Zn4SSePo2 (I-42m, tetragonal), uniaxial strain ε = +2% along [110] by r2SCAN => average volume per atom 26.2 A^3/atom